Ruddlesden-Popper Sr2TiO4 with 2 Ca for Sr in 4 formula units (lowest arrangement found, stress-free, space group Cm, the ideal Ruddlesden-Popper cell's axes a ≤ b) was studied in r2SCAN+rVV10 (remark: this method missed its lab check; its symmetry isn't settled), where its soft-mode frequency along c equals 354 cm-1 and its soft-mode share of the ionic permittivity along c equals 0.59.